Calculated properties

2H-aluminum nitride, sodium replacing aluminum (Na_Al), charge -1, spin 1/2, about Cs symmetry, nucleus: Al with 4 N at 1.87 to 1.88 Å, 1.88 Å from the atom with the most spin, mean of 2 alike
functional: HSE06
remark: the isotropic part lacks core polarization
principal ²⁷Al hyperfine value (smallest in size): -26.7 MHz
principal ²⁷Al hyperfine value (middle in size): -29.2 MHz
principal ²⁷Al hyperfine value (largest in size): -30.2 MHz